Computed values

When Ru2LaNaO6 (Imm2) is calculated with MACE-MPA-0 (machine-learned potential), the lowest optical phonon at the zone centre (negative if imaginary) is 75.47 cm⁻¹.
When an atomically thin sheet of GaS (uniaxial strain ε_yy = +3%, y in-plane and ⊥ shortest lattice vector) is calculated with PET-OMAD-S (machine-learned potential), the lowest optical phonon at the zone centre (negative if imaginary) is 66.00 cm⁻¹.
We ran MACE-MPA-0 (machine-learned potential) on Si2GeO6 (C2) and found that its lowest optical phonon at the zone centre (negative if imaginary) is 114.8 cm⁻¹.
We ran DFT-LDA on omeiite (OsAs2) (Pnnm) ((010)-plane biaxial strain: +1%) and found that its lowest optical phonon at the zone centre (negative if imaginary) is 126.7 cm⁻¹.
We ran MACE-MPA-0 (machine-learned potential) on PbZr4Hf3 (Pmm2) and found that its lowest optical phonon at the zone centre (negative if imaginary) is 43.22 cm⁻¹.
Experimentally, unstrained AlAs (F-43m) has an electronic permittivity of 8.16 (300 K). We ran PBE+D3(BJ) on zinc-blende AlAs (F-43m) (+4.5% uniaxial strain along [001], other dimensions held) and found that its lowest optical phonon at the zone centre (negative if imaginary) is 339.5 cm⁻¹ and its mean electronic relative permittivity is 9.671.
We ran PET-OMat-S (machine-learned potential) on GaSc4N5 (R3m) and found that its lowest optical phonon at the zone centre (negative if imaginary) is 64.69 cm⁻¹.
We ran DFT (PBEsol) on GeSi2N4 (Imma) (applied [010]–[001] shear of +3.38%) and found that its lowest optical phonon at the zone centre (negative if imaginary) is 171.7 cm⁻¹, its mean electronic relative permittivity is 5.820 and its long-wavelength refractive index (mean over directions) is 2.413.
When Sn2PbBaO6 (P4/mmm) is calculated with SevenNet-l3i5 (machine-learned potential), the lowest optical phonon at the zone centre (negative if imaginary) is -81.45 cm⁻¹.
When SnRuPb2O6 (C2/m) is calculated with MACE-MPA-0 (machine-learned potential), the lowest optical phonon at the zone centre (negative if imaginary) is 50.38 cm⁻¹.
We ran PET-OMat-S (machine-learned potential) on Zn3CdS3Se (P3m1) (constrained to the MgZn3S3Se lattice) and found that its lowest optical phonon at the zone centre (negative if imaginary) is 36.46 cm⁻¹.
We ran MACE-MPA-0 (machine-learned potential) on Al4Rh3 (Cm) and found that its lowest optical phonon at the zone centre (negative if imaginary) is 79.55 cm⁻¹.